Calculated properties

crystal  space group  system  method  remark  result
Ga2PAs  R3m  -  GFN1-xTB (tight binding)  -  volume 23.2 Å³/atom
CoNiIn2  P4/mmm  (100) in-plane biaxial strain of +1%  PET-OMat-S (machine-learned potential)  -  strain energy E_s 0.884 meV per atom; average in-plane normal stress (+ tensile, − compressive) 0.926 GPa
HfTa2Nb3C6  Cm  (100) in-plane biaxial strain of -1.5%  PBEsol  -  volume 10.9 Å³/atom
Sn2GeSeTe2  P-3m1  -  PBE  doubtful  VRH shear modulus G 32.20 GPa; VRH-averaged elastic modulus E 78.38 GPa; c11 86.87 GPa; c12 18.99 GPa; c13 32.69 GPa; c33 72.99 GPa